First-principles data

crystal	space group	case	theory	remark	result	experiment
AlSCl	-	neutral Al vacancy (V_Al) in a sheet, calculated in a cell of 36 atoms	DFT-LDA	-	maximum site-projected spin moment 0.936 μ_B	-
Ag2HgSnS2Se2	C2	-	vdW-DF3-opt2	-	calculated gap between the highest occupied and lowest unoccupied levels 0.017 eV	-
tetragonal URu2Si2(100)	I4/mmm	slab thickness = 6.2 Å	SevenNet-l3i5 (machine-learned potential)	not the ground state	γ_surf 2.03 J/m^2	-
trigonal ordered In0.25Al0.75P0.25As0.75	P3m1	neutral As vacancy (V_As) (site 2 of 3), calculated in a cell of 32 atoms	DD-RSH-CAM	doubtful	net spin magnetic moment per cell 0.500 μ_B; maximum site-projected spin moment 0.044 μ_B	-
monoclinic Ti2TaMoAl8	Pm	-	DFT-LDA	-	calculated VBM–CBM gap 0.00 eV	-
LiNbO3-type ZnSnO3	R3c	Ta substituting for Zn, 1 in 8	hybrid DFT (HSE06)	doubtful: it includes the strain energy of another functional's geometry	substitution energy 0.23 eV	-
tetragonal La2Ir4CoAs3	P-4m2	neutral Ir vacancy (V_Ir) (site 1 of 3), calculated in a cell of 30 atoms	DFT (r2SCAN)	-	mean radial shift ⟨Δr⟩ of the defect's first neighbours (negative if inward) -0.081 angstrom; maximum displacement of a host atom from its unrelaxed position 0.099 angstrom	-
Mg3HgSe4	P-43m	-	DFT (PBEsol)	-	formation energy -0.95 eV/atom	-
rhombohedral Ge3C(11-20)	R-3m	slab thickness = 3.6 Å	hybrid DFT (HSE06)	-	calculated VBM–CBM gap 0.49 eV	-
tetragonal Ir3Ni(110)	P4/mmm	slab thickness = 3.8 Å	r2SCAN+rVV10	-	work function φ 5.65 eV	-
orthorhombic FeSn2	Fmmm	-	DFT (PBEsol)	-	density of electronic states g(E) within roughly 0.4 eV on either side of the Fermi level 0.541 states/eV per atom; maximum site-projected spin moment 1.686 μ_B	FeSn2 (C16 (CuAl2 type), I4/mcm): ordered moment = 1.64 μB (for Fe, 5 K)
FrPbSb	C2/m	Bi substituting for Sb, 1 in 12	PET-MAD-S 1.6 (machine-learned potential)	-	substitution energy 0.27 eV	-
orthorhombic ordered ScPt2Si0.5Ge0.5	Amm2	-	DFT (r2SCAN)	-	average volume per atom 16.2 Å³/atom	-
trigonal ordered Sr0.75Ca0.25Al2	P3m1	neutral Al vacancy (V_Al) (site 1 of 4), calculated in a cell of 36 atoms	hybrid DFT (HSE06)	-	density of electronic states g(E) within roughly 0.4 eV on either side of the Fermi level 0.406 states/eV per atom	-
monoclinic Pd4Cu3Sn2	C2/m	-	DFT-LDA	doubtful: it includes the strain energy of another functional's geometry	formation energy -0.33 eV/atom	-
triclinic Hg3AsPCl2	P1	-	rev-vdW-DF2	-	average volume per atom 28.0 Å³/atom	-
monoclinic BaTiS4(001)	C2/c	slab thickness = 8.3 Å	r2SCAN+D3(BJ)	-	calculated VBM–CBM gap 1.59 eV	-
tetragonal Ta4NbGe3(001)	I4/mcm	slab thickness = 11.4 Å	DFT (PBEsol)	-	work function φ 4.28 eV	-
rhombohedral BaNi2Ge	R-3m	-	OFR2	doubtful: it includes the strain energy of another functional's geometry	formation energy -0.39 eV/atom	-
rhombohedral Nb2Mo2O11	R-3m	W-for-Mo substitution (W_Mo), 1 out of 4	rVV10	-	calculated largest gap near E_F 2.185 eV; calculated gap between the highest occupied and lowest unoccupied levels 2.185 eV	-
In6Ga2PtO8	Fm-3m	Tl substituting for In, 1 in 12	r2SCAN+rVV10	doubtful: it includes the strain energy of another functional's geometry	substitution energy 1.48 eV	-
orthorhombic K2Rb3AuO2Te	Pmm2	-	OFR2	-	formation energy -1.09 eV/atom	-
orthorhombic Hg3STe2(100)	Imm2	slab thickness = 11.2 Å	DFT-LDA	-	E_vac − E_VBM 5.13 eV	-
monoclinic Ag4CuAl3	P2/m	-	r2SCAN+D3(BJ)+SOC	-	density of electronic states g(E) within roughly 0.4 eV on either side of the Fermi level 0.245 states/eV per atom	-
Ta4W4Mo3	C2/m	(100) surface, 14.3 Å film	r2SCAN+rVV10	-	work function φ 3.92 eV	-
tetragonal Pd4Cu5(110)	I4/mmm	slab thickness = 22.6 Å	vdW-DF2	-	work function φ 4.90 eV	-
Sc2CoSiGe	C2/m	-	DFT (PBEsol)	-	average volume per atom 16.0 Å³/atom	-
Cs2KRbTe6	Cm	-	DFT (PBEsol)	-	formation energy -0.72 eV/atom	-
TiRhCuSn	F-43m	-	DFT (PBEsol)	doubtful: the cell is unstable against strain in DFT	C11 165.5 GPa; C12 176.0 GPa; C44 70.73 GPa	-
tetragonal Ba2WAlO6	I4/mmm	neutral interstitial O (O_i), calculated in a cell of 30 atoms	DFT (r2SCAN)	-	density of electronic states g(E) within roughly 0.4 eV on either side of the Fermi level 0.185 states/eV per atom	-
hexagonal V4AuAsN2(11-20)	P-6m2	slab thickness = 4.5 Å	DFT (r2SCAN)	-	γ_surf 1.77 J/m^2	-
Y3Bi2S	P-3m1	-	DFT (r2SCAN)	-	cell length a 4.279 angstrom; lattice parameter c 10.54 angstrom	-